Calculated properties

compound & symmetry & functional & calculated bandgap [eV] \\
\hline
triclinic Ir$_4$CuSr$_5$O$_{18}$ & P1, triclinic & DFT-HSE06 & 2.0 \\